the reaction SiH4* + I* → SiH3* + HI* on Si-terminated NbSi2(10-12) by optB88-vdW//rev-vdW-DF2 (remark: not checked against measurements) → reaction energy (each species adsorbed separately) 1.15 eV
In3AlAs4 (space group No. 215), ruthenium atom occupying an indium lattice site, an ordered alloy, in the growth that favours it most, with chemical potentials relative to the elements of -0.63 eV for Ru and -0.34 eV for In by r²SCAN+rVV10 with HSE06 band edges (remark: not converged with the cell's size; not checked against measurements) → formation energy with Fermi level at valence band top (charge +2) 2.21 eV
SiGe (space group No. 216), recoil event initiated on the germanium sublattice, bonded to 4 Si, 144-atom cell at 0 K, kicked along [-0.2 -1 -0.57], 29° from pointing at a bonded neighbour, on a line that passes 1.2 Å from the Si atom 2.1 Å ahead by r²SCAN molecular dynamics → farthest excursion of the struck atom (after a recoil of 20.6 eV) 3.51 Å, farthest excursion of the struck atom (after a recoil of 22.6 eV) 3.65 Å, farthest excursion of the struck atom (after a recoil of 24.8 eV) 3.77 Å
α-cristobalite SiO2(101) surface with a single-silanol density of 4.9 nm⁻², reaction O-AlEt2* + NH3 → O-AlEt(NH2)* + C2H6 (co-reactant's ligand exchange; following O-H* + AlEt3 → O-AlEt2* + C2H6; the grafted Al is bonded to one O and one OH of the surface), 1.63 nm² cell by transition-state theory on ωB97M-V//r²SCAN+rVV10 with a CCSD(T) cluster correction (remark: r2SCAN+rVV10 missed its lab check on barriers) → log10 of the rate constant of crossing the barrier in s⁻¹ (from the adsorbed state, 400 °C) 5.9
shorted metal-ferroelectric-metal structure of Pca2_1 Hf0.5Zr0.5O2(001) with Ti-terminated TiN(111) as top and bottom electrodes, 8 cation planes thick, ordered alloy, rock-salt TiN strained to fit the film, abrupt single-domain model, polarization counted from cubic fluorite, with 1/6 O removed for each outermost cation at its top interface, polarized toward the top interface by r²SCAN+rVV10 (remark: not checked against measurements; the reference film became distorted at an interface; includes any change in the interface's reconstruction) → energy change from the stoichiometric interface (relative to O2 at 0 K, uncorrected) 6.57 eV per O removed
bare, unpassivated (001) surface of the C54 polymorph of TiSi2, surface Ti atom (bonded to 7 Si, and to Cl and 2 Si of the adsorbate; 0.1 Å above the adsorbate-free surface's top heavy atom) beside reacted Si2Cl6 (split into Cl2Si2 (on Si and Ti), 3 × Cl (on Ti) and Cl (on Si and Ti)), coverage 0.64 per nm² by PBEsol ΔSCF on r²SCAN+rVV10 geometries (remark: its lab check passed, but had no case like this; the thin slab distorts; the surface is metastable, as it has a lower form; its calibration, in a metal, may not carry over; other products may be lower) → core-level Ti 2p3/2 binding energy (from the Fermi level, calibrated to one measured line) 453.97 eV
wurtzite GaN with Sc on 8.33% of the cation sites, (0001) film at +3% biaxial strain, one quasi-random Ga44Sc4N48 cell by DFT (r2SCAN) (remark: not checked against measurements) → lattice constant a 3.309 Å, lattice constant c 5.105 Å
bare MgO(100) surface, reaction Mg(acnac)* + Hacnac(g) → Mg(acnac)2* + H* (on O) (acnac = 4-iminopent-2-en-2-olate) at a top Mg atom (originally bonded to 5 O), 1.41 nm² cell by HSE06-D3(BJ)//r²SCAN+rVV10 (remark: not checked against measurements) → reaction energy of the ligand's uptake -1.38 eV